{"formula": "CsInO2", "sg": "R-3m", "xc": "CAM-B3LYP", "computed band gap [eV]": 6.62}
{"formula": "Ba1 H1 Hg1 P1", "sg": "P4/nmm", "xc": "DFT-HSE06", "computed band gap [eV]": 0.28}
{"formula": "Cd1 S2 Sc1", "sg": "R-3m", "xc": "DFT-HSE06", "computed band gap [eV]": 0.00}
{"formula": "MgAl2O4 spinel", "sg": "Fd-3m", "case": "+1.6% uniaxial strain along [110]", "xc": "DFT-HSE06", "computed band gap [eV]": 7.07}